compound; space group; case; functional; remark; result; experiment
Bi4Mg5Sr; No. 164; lutetium substituting for strontium, 1/4 substitution; HSE; -; calculated energy of the lowest unoccupied state relative to the highest occupied state 0.000 eV; -
Rh8WMo3; No. 8; -; SevenNet-0 (machine-learned potential); -; "maximum zone-centre vibrational frequency of the computational cell 212.2 cm⁻¹; E_mix (ref. MoRh2 and WRh2, both Cmcm) 1.482 meV/atom"; -
InBi (indium bismuthide); No. 129; -; GGA-PBEsol; -; near-Fermi-level density of states (DOS, window half-width ≈ 0.4 eV) 0.367 states/eV per atom; -
Ba2Sb2AsP3; No. 1; -; r²SCAN; -; E_f -0.72 eV/atom; -
β1-AlCu3; -; lithium substituting for copper (next to 4 Al and 4 Cu), 16.7% Li substitution; vdW-DF3-opt2; -; near-Fermi-level density of states (DOS, window half-width ≈ 0.4 eV) 0.269 states/eV per atom; -
YbNi2B2C; I4/mmm; Ge substituting for C, 1 in 5; r²SCAN; -; "unit-cell edge length a 3.581 Å; c 10.28 Å; average distance from the dopant site to its 2 nearest neighbors 2.145 Å; per-atom volume change ΔV/V0 4.127 %"; -
NiRu7Si12; C222; -; r²SCAN; -; E_f -0.50 eV/atom; -
GaHgZnAgS2Se2; No. 8; -; BEEF-vdW; doubtful: the gap is so narrow that the bands may be crossed or inverted; calculated energy band gap 0.11 eV; -
Au8Ir; No. 139; -; r2SCAN+D3(BJ)-ATM+SOC; -; near-Fermi-level density of states (DOS, window half-width ≈ 0.4 eV) 0.531 states/eV per atom; -
Zr2Hf3C4N; No. 166; sulfur substituting for nitrogen, 1/4 substitution; r²SCAN; -; ΔE_sub 1.72 eV; -
La2Y2AlGa3; P-4m2; -; revTPSS; -; calculated energy band gap 0.00 eV; -
NiIr2; No. 71; (001) slab, t_film = 11.7 Å; LDA (VWN); -; calculated energy band gap 0.00 eV; -
AlGa7P8; No. 8; neutral vacant phosphorus site (site 4 of 8), cell size N_atoms = 32; r²SCAN; -; "average nearest-neighbor outward relaxation at the defect site -0.151 Å; maximum host-atom displacement 0.366 Å"; -
FeGe2 (iron digermanide); No. 140; indium substituting for iron, 1/8 substitution; HSE; -; "near-Fermi-level density of states (DOS, window half-width ≈ 0.4 eV) 0.288 states/eV per atom; electron spin polarization in an energy window around EF 12.56 %; net magnetic moment of the simulation cell (spin only) 15.34 μB; maximum site-projected spin moment 2.897 μB"; -
Bi3YLa3Sb; No. 38; -; r²SCAN; -; "near-Fermi-level density of states (DOS, window half-width ≈ 0.4 eV) 0.124 states/eV per atom; E_mix (ref. La3YSb4 and La3YBi4, both Cmmm) 1.950 meV/atom"; -
MoW; No. 146; neutral tungsten on the molybdenum site (14-fold site), cell size N_atoms = 32; r²SCAN; -; "average nearest-neighbor outward relaxation at the defect site 0.000 Å; maximum host-atom displacement 0.015 Å"; -
ZrHfCS; No. 164; neutral sulfur on the carbon site (next to 6 Zr), cell size N_atoms = 32; rev-vdW-DF2; -; near-Fermi-level density of states (DOS, window half-width ≈ 0.4 eV) 0.276 states/eV per atom; -
Cu4Pt2Co; No. 71; (010) slab, t_film = 5.4 Å; r²SCAN; -; net spin moment 0.32 μB per atom; -
Mo15Ta; No. 221; niobium substituting for molybdenum (site 2 of 4), 1/30 substitution; SevenNet-0 (machine-learned potential); -; ΔE_sub -0.62 eV; -
Al2Ni2PtCo; No. 99; (110) slab, t_film = 8.0 Å; GGA-PBEsol; -; specific surface energy 1.95 J/m²; -
V2CGe; No. 160; (11-20) slab, t_film = 5.9 Å; HSE12s; -; calculated energy band gap 0.00 eV; bulk V2CGe (MAX phase, P63/mmc): band gap 0 eV (a metal, no gap)
CsO (cesium peroxide); No. 64; (110) slab, t_film = 8.0 Å; HSE; -; calculated energy band gap 1.92 eV; -
NbTiO4; No. 109; -; GGA-PBEsol; -; "elastic modulus C33 422.1 GPa; elastic modulus C44 88.32 GPa; Poisson's ratio (Voigt–Reuss–Hill average) 0.321; longitudinal sound velocity vl (polycrystalline) 8.320 km s⁻¹; aggregate shear-wave velocity VS 4.276 km s⁻¹; elastic-constant Debye temperature TD 640.2 K"; -
antipolar orthorhombic zirconium dioxide; -; (010) slab, t_film = 5.0 Å; r2SCAN+rVV10; doubtful: it includes the strain energy of another functional's geometry; specific surface energy 1.96 J/m²; ZrO2 (monoclinic, P21/c): mean surface energy 2.9 J/m² (surface enthalpy, hydrated surface, averaged over facets, calorimetry on nanoparticles)